Calculated properties

NdOs4P12 skutterudite by DFT-r2SCAN → optical reflectivity R at 450 nm 42 %, optical reflectivity R at 550 nm 41 %, optical reflectivity R at 633 nm 45 %, optical reflectivity R at 650 nm 46 %